DFT results

tetragonal BaPbZr2O6 in P4/mmm, #123 by GGA-PBEsol => average volume per atom 14.5 A^3/atom
CaF2 in Fm-3m by GGA-PBE => static k value 8.4; vs observed: static permittivity 6.81 (fluorite, at 1 MHz)
hexagonal AgCuAl2 in P-6m2, #187 by PET-OMat-S (machine-learned potential) => average volume per atom 15.2 A^3/atom
MoWTe4 in P-6m2 by GGA-PBE => electron band mass 0.46 m_0
trigonal TaSi3C4 in P3m1, #156 by GGA-PBE => average volume per atom 11.5 A^3/atom
cubic BaWO3 in Pm-3m, #221 by MS2 => formation energy -2.49 eV atom⁻¹
hcp Re in P63/mmc, +1.6% uniaxial strain along [1-100] by GGA-PBE => DOS within ~0.2 eV of EF 0.849 states/eV per atom, energy difference ΔE with respect to the unstrained lattice 5.077 meV per atom, axial stress under uniaxial loading (tensile positive) 7.130 GPa
orthorhombic KBiHf2O6 in Pmm2, #25, -1.5% axial strain in the [100] direction by GGA-PBEsol => calculated energy gap 3.44 eV